Simulation summary

At the r2SCAN+rVV10 level, the orthorhombic CO (001) surface [Pnma, #62] shows a surface energy per unit area of 0.06 J/m2.

At the r2SCAN+rVV10 level, the monoclinic KLuGe2O6 (110) surface [C2/c, #15] shows a surface energy per unit area of 1.06 J/m2.

At the r2SCAN level, trigonal Sc2IrO6 [P321, #150] shows a density of 5.97 g/cm^3, an energy above the convex hull of competing phases of 25 meV per atom and a cohesive energy per atom of 6.02 eV/atom.

According to r2SCAN, tetragonal RuGa3 [P42/mnm, #136] has a lowest antisite pair formation energy of 3.95 eV.

At the r2SCAN level, the hexagonal Zr5Ge4 (11-22) surface [P63/mcm, #193] shows a surface energy per unit area of 1.64 J/m2.

At the r2SCAN level, ZrFe2Si2 [Pbcm] shows a bulk modulus of 158 GPa.

According to r2SCAN, tetragonal Cu8Sn [I4/mmm, #139] has a bulk modulus of 145 GPa.

According to HSE06, orthorhombic AgMg2GaS4 [Pmn21, #31] has a theoretical band gap of 3.42 eV.

At the HSE06+MBD-FI (on r2SCAN+rVV10's structures) level, Mg(SH)I [P63mc] (scheme: MBD-FI, parts: layers) shows a HSE06 exfoliation energy per unit area with many-body dispersion (MBD-FI) of 17.3 meV/Å².

At the r2SCAN+rVV10 level, interstitial N in Cd2ZnTe2Se [Cmc21] shows an E_b of one added N atom of -3.12 eV, a relaxation volume of one N interstitial of 11.9 Å³ and a change in total magnetization of the cell upon insertion of one N atom of 1 Bohr magnetons.

At the r2SCAN+rVV10 level, the monoclinic SbS (11-2) surface [P21/c, #14] shows a surface energy per unit area of 0.21 J/m2.

At the r2SCAN level, the hexagonal YMgAl (30-31) surface [P-62m, #189] shows a workfunction of 3.71 eV.